bare TiN(100) slab, reaction Mo(CO)6 → Mo(CO)5* + CO* at a full inhibitor layer of trichloro(propyl)silane (bound by Si(nPr)Cl3 → SiC3H7Cl2* + Cl*; 1.7 per nm²), less one molecule per cell,, 1.78 nm² cell, gas at 10 Pa by transition-state theory on r2SCAN+rVV10 (remark: not checked against measurements; its electronic state is in doubt; the product can fall back, so it assumes a further step that takes 1 s; with estimated vibrations) -> log10 of the net turnover frequency in s⁻¹ at 150 °C, neglecting competing reactions -8.2, log10 of the net turnover frequency in s⁻¹ at 250 °C, neglecting competing reactions -8.9, log10 of the net turnover frequency in s⁻¹ at 350 °C, neglecting competing reactions -10.0
non-crystalline HfO2 with 6.7 surface OH groups per square nanometer, reaction O-H* + LaCp3 → O-La(C5H5)2* + CpH (LaCp3 = tris(cyclopentadienyl)lanthanum), 1.19 nm² cell, gas at 10 Pa by transition-state theory on r2SCAN+rVV10 (remark: this method missed its lab check on sticking probabilities; one patch of a glass that a learned potential made) -> log10 of the net turnover frequency in s⁻¹ at 150 °C, neglecting competing reactions 4.1, log10 of the net turnover frequency in s⁻¹ at 250 °C, neglecting competing reactions 4.1, log10 of the net turnover frequency in s⁻¹ at 350 °C, neglecting competing reactions 4.1, log10 of the net turnover frequency in s⁻¹ at 450 °C, neglecting competing reactions 4.0